Calculated properties

We ran r2SCAN on HSE06 geometries on Ta on Hf's site next to a vacancy of O in HfZrO4 [Pc] (polar orthorhombic phase, Hf and Zr in alternate (001) planes, charge -2, spin 1/2, on the O site with 1 Hf and 2 Zr at a mean 2.11 Å, about C1 symmetry, nucleus: Ta with 5 O at 2.04 to 2.38 Å and 1 Zr at 2.83 Å, part of the defect and with the most spin) and found that its net spin on the atom (in its Voronoi cell) is 0.590 electrons. We ran HSE06 on r2SCAN geometries on cleavage on the (100) plane of CdSe [F-43m] (with a stepped cut in a cell of 6.13 × 6.13 Å) (remark: not checked against measurements; may depend on the slab's thickness) and found that its relaxed work of separation (both faces together, for the lowest structure found in r2SCAN) is 0.868 J/m². We ran HSE06 on Sr on Hf's site next to a vacancy of O in monoclinic HfO2 [P21/c] (charge +1, spin 1/2, on the O site with 3 Hf at a mean 2.08 Å, about C1 symmetry, nucleus: Sr with 7 O at 2.29 to 3.08 Å, part of the defect, 2.34 Å from the atom with the most spin) (remark: this charge is never the stable one) and found that its net spin on the atom (in its Voronoi cell) is 0.011 electrons, its net s spin on the atom (in its PAW sphere) is 0.003 electrons, its net p spin on the atom (in its PAW sphere) is 0.007 electrons, its net d spin on the atom (in its PAW sphere) is 0.004 electrons and its net f spin on the atom (in its PAW sphere) is 0.002 electrons. When La-doped antipolar orthorhombic Pbca Hf0.5Zr0.5O2 with 12.5% La on the cation sites and 3.12% charge-compensating O vacancies on the O sites (in-plane lattice fixed to the polar phase's (001) plane at +2% biaxial strain, most stable orientation of this phase, one Hf14Zr14La4O62 special quasirandom structure) is calculated with LDA (remark: not checked against measurements), the shortest edge of the pseudocubic cell is 4.967 Å, the middle edge of the pseudocubic cell is 5.169 Å and the longest edge of the pseudocubic cell is 5.332 Å. When the Mg–Mg complex (MgAl–MgAl) in AlN (charge 0, spin 1, about Cs symmetry, nucleus: Mg with 4 N at 1.99 to 2.19 Å, part of the defect, 2.19 Å from the atom with the most spin) is calculated with PBEsol on HSE06 geometries, the quadrupole coupling eQVzz/h of ²⁵Mg is 15.5 MHz and the net spin on the atom (in its Voronoi cell) is 0.020 electrons. When the reaction Ru(CH2CHCHCH2)(PhEt)* → Ru(CH2CHCHCH)(PhEt)* + H* on Ru(0001) precovered with 3.8 NH per nm² (1.59 nm² cell, PhEt: ethylbenzene) is calculated with RPBE//rev-vdW-DF2, the energy of the transition state relative to the gas-phase reactant is 1.18 eV. We ran r2SCAN ΔSCF on Se on S's site in 2H-MoS2 [P63/mmc] (2H polytype, at the measured lattice, charge 0, atom: Mo with 5 S at 2.40 Å and 1 Se at 2.52 Å, 2.5 Å from the defect) (remark: such values missed their lab check, which had only other elements) and found that its core-level Mo 3d binding-energy shift (relative to the perfect crystal) is -0.07 eV, its initial-state part of the Mo 3d shift (relative to the perfect crystal) is -0.06 eV and its final-state (screening) part of the Mo 3d shift (relative to the perfect crystal) is -0.01 eV. When one C atom on freestanding h-BN monolayer with a Stone–Thrower–Wales defect (relaxed defect has out-of-plane asymmetry, one face labeled upper, at the transition state for passing through it) is calculated with RPBE-D3(0) on r2SCAN+rVV10 geometries (remark: bonds of the sheet break open; the atom heals the defect), the net spin moment is 2 μB, the size of the largest atomic moment that opposes the main one (in its PAW sphere) is 0.18 μB and the size of the largest atomic moment (in its PAW sphere) is 0.68 μB. When the gas-phase formation of MoO(CH3)Cl3 and Ga(CH3)2Cl from MoOCl4 and Ga(CH3)3 via ligand exchange is calculated with ωB97X-D3(BJ), the activation entropy at 298 K and 1 bar (from separated reactants, singlet path) is -194.8 J/(mol K) and the zero-point contribution to the activation enthalpy (from separated reactants, singlet path) is 7.7 kJ/mol. We ran r2SCAN on PBEsol geometries on Nb randomly substituted for Ir in cubic Ir [Fm-3m] (N_defects/N_sites = 12.0/100) and found that its rough share of the projected density of states at the Fermi level (on Ir) is 92 % and its rough share of the projected density of states at the Fermi level (on Nb) is 8 %. When an O atom (bonded to C, and to 2 Ga of the surface) of intact adsorbed acetic acid on clean β-Ga2O3(010) slab (surface coverage 0.73 nm⁻²) is calculated with r2SCAN ΔSCF on r2SCAN+rVV10 geometries (remark: its lab check passed, but had no case like this; the surface is metastable, as it has a lower form; at best metastable, as a reacted form is lower; a bond of the surface opens), the core-level O 1s binding energy (from the vacuum level of the adsorbate-free surface, calibrated to one measured line) is 537.32 eV, the core-level O 1s binding-energy shift (relative to the substrate's own line) is 0.98 eV, the initial-state part of the O 1s shift (relative to the substrate's own line) is 0.67 eV and the final-state (screening) part of the O 1s shift (relative to the substrate's own line) is 0.31 eV. We ran r²SCAN on H in an interstitial position (H_i) in cubic Sc2O3 [Ia-3] (M_tot = 1 μ_B at q = 0, M_tot = 0 μ_B at q = -1) (remark: one charge is never the lowest (negative U); such energies were too low in their lab check) and found that its vertical emission energy if radiative (electron capture at charge 0) is 1.43 eV, its vertical photoionization energy (electron release from charge -1) is 4.15 eV, its vertical emission energy if radiative (hole capture at charge -1) is 0.29 eV and its vertical photoionization energy (hole release from charge 0) is 3.01 eV.